formula  space group  case  method  result
zinc blende cadmium(II) sulfide  F-43m  Si substituting for Cd  DFT (r2SCAN)  Si–S nearest-neighbour bond length for charge +2 2.17 Å; Si off-site displacement, q = +2 0.01 Å
1T-hafnium disulphide  P-3m1  Si substituting for Hf  r2SCAN+rVV10  Si–S nearest-neighbour bond length for charge -2 2.38 Å; Si off-site displacement, q = -2 0.01 Å